Simulation summary

| Compound | Symmetry | Case | Method | Remark | Result |
|---|---|---|---|---|---|
| gas-phase reaction IrCl3 + NH3 → IrCl2(NH2) + HCl | - | - | r²SCAN-D4//PBE0-D3(BJ) | not checked against measurements | heat of reaction at 298 K (ΔH, negative if exothermic) 3.1 kJ mol⁻¹ |
| amorphous 1:3:6 indium-gallium-zinc oxide | - | Zn atom (neighbours O at 1.95, 1.96, 2.14 and 2.18 Å; nearest metal Zn at 2.91 Å; 1.96 Å from the defect) at an O vacancy (charge +1; the missing O was bonded to 4 Zn; nearest metals Zn at 1.9 Å, Zn at 2.0 Å, Zn at 2.3 Å, Zn at 2.5 Å and Zn at 2.6 Å) | r²SCAN | a learned potential made the glass; it may ionize in a larger cell; this form is never the stable one in HSE06 | s-projected atomic spin population (PAW sphere) 0.028 electrons; p-projected spin density integrated over the atomic PAW sphere 0.025 electrons; spin-up minus spin-down d occupation in the atom's PAW sphere 0.006 electrons |
| stack of fcc copper (111) topped by Pt2Si (112) in its I4/mmm phase | - | listed from the bottom up, matched at 16:4 surface cells, strained by up to 2.4%, each crystal's close-packed rows turned from the last one's by 10° | RPBE | the same calculation in r2SCAN missed its lab check; an idealized interface | work of adhesion between bottom Cu and top Pt2Si 1.77 J m-2 |
| the aqueous equilibrium [Fe(H2O)6]²⁺ + C2H4O7P2⁴⁻ ⇌ [Fe(C2H4O7P2)(H2O)4]²⁻ + 2 H2O | - | ligand, in any protonation state: 1-hydroxyethane-1,1-diphosphonate | ωB97M-V/SMD//B3LYP-D4 with no outer waters | this method missed its lab check; the method's mean absolute error on like measurements is 8.1 log units | binding constant expressed as log10 K at 25 °C 28.1; standard reaction free energy ΔG° at 25 °C -160.3 kJ mol⁻¹ |
| the gas-phase dissociative ionization e⁻ + MnI(CO) → Mn(CO) + I⁺ + 2 e⁻ | - | - | r²SCAN-D4//ωB97X-D3(BJ) | not checked against measurements; includes a large, rough spin-orbit shift; a ligand is only loosely held, with no true bond | minimum energy thermochemically required for the reaction at 0 K 14.16 eV |
| substrate-free ZrO2 film with a thickness of 5 cation layers, cut parallel to the (111) plane of the polar Pca21 crystal | - | polar axis c, with 4 × (O replaced by NH) on each face per 46 Å² cell | LDA on r²SCAN+rVV10 geometries | not checked against measurements | bulk energy difference ΔE, parent phase minus monoclinic (P21/c) phase 40.1 meV per cation |
| amorphous In-Ga-Zn oxide (In:Ga:Zn = 1:1:2) | - | O atom (bonded to 2 In and 2 Zn; 2.75 Å from the defect) at an O vacancy holding one H (charge +1; as H on metal; the missing O was bonded to 1 In and 2 Zn; nearest metals Zn at 1.8 Å, Zn at 1.9 Å, In at 2.8 Å, Zn at 2.8 Å and Zn at 3.3 Å) | LAK on r²SCAN geometries | such values missed their lab check; a learned potential made the glass; the sign means little, as η is near 1 | ¹⁷O QCC (C_Q) -2.87 MHz |
| SiClF2* dissociation to SiClF* and F* on C54-phase TiSi2(131) with mixed Si/Ti termination (indexed with a < b < c) | - | - | harmonic transition-state theory on r²SCAN+rVV10//rev-vdW-DF2 | the same calculation in rev-vdW-DF2 missed its lab check on barriers | base-10 logarithm of the forward reaction rate constant in s⁻¹ at 200 °C 7.0; base-10 logarithm of the forward reaction rate constant in s⁻¹ at 300 °C 8.0; base-10 logarithm of the forward reaction rate constant in s⁻¹ at 400 °C 8.6; log10(k_rev/s⁻¹) at 300 °C, per site at unit coverages 4.0 |
| SiF3N(CH3)2* dissociation to N(CH3)2* + SiF3* on Mo3Si(110)-Si | - | - | rev-vdW-DF2 | not checked against measurements | ΔE of reaction with adsorbates at infinite separation -0.46 eV |
| Li2AgPb | F-43m | r2SCAN structure | GGA-PBEsol | - | ρ₀λ figure of merit in the constant-mean-free-path approximation 12.9 ×10⁻¹⁶ Ω m² |
| Ru(CO)3⁻ formation by DEA to Ru(CO)3·THF with loss of THF in the gas phase | - | thf: tetrahydrofuran | B2GP-PLYP-D3(BJ)//ωB97X-D3(BJ) | not checked against measurements | minimum energy thermochemically required for the reaction at 0 K -0.54 eV |
| pristine ruthenium (0001) substrate | - | C atom (in C8H20N2Si; bonded to 3 H and C; C-C 1.52 Å; one of 3 alike) of reacted SiH2(NHtBu)2 (split into C8H21N2Si (on Ru) and H (on Ru)), coverage 0.63 per nm² | PBEsol ΔSCF on r²SCAN+rVV10 geometries | not checked against measurements; other products may be lower | core-level C 1s binding-energy shift (relative to C bonded to 3 H and C in gaseous SiH2(NHtBu)2, after adding the adsorbate-free surface's work function) -0.63 eV |
| gaseous SnEt2 | - | - | PBE0-D3(BJ) | - | Sn-C bond length (central atom to ligand) 2.199 Å; intrinsic atomic orbital charge on the central Sn 0.60 e; Bader charge of the central Sn atom 0.86 e |
| amorphous 1:3:2 indium-gallium-zinc oxide | - | Zn atom (bonded to 4 O at 1.94 to 2.03 Å), defect-free, quenched sample 5 | r²SCAN with semicore states | such values missed their lab check; a learned potential made the glass | nuclear quadrupole coupling constant C_Q of ⁶⁷Zn -14.7 MHz |
| Au substitutional at the W site of freestanding single-layer 2H-WSe2 | - | - | HSE | the spin is unsure; may be a broken-symmetry spin state; such sites, shapes and spins missed their lab check | μ_spin, net, at charge +1 0.0 Bohr magnetons |
| dissociation of adsorbed NH2N into adsorbed NHN and H on Mo(110) | - | - | harmonic transition-state theory on optB88-vdW//rev-vdW-DF2 | the same calculation in rev-vdW-DF2 missed its lab check on barriers | base-10 logarithm of the forward reaction rate constant in s⁻¹ at 200 °C 3.4; base-10 logarithm of the forward reaction rate constant in s⁻¹ at 300 °C 5.2; base-10 logarithm of the forward reaction rate constant in s⁻¹ at 400 °C 6.4; log10(k_rev/s⁻¹) at 300 °C, per site at unit coverages -1.7 |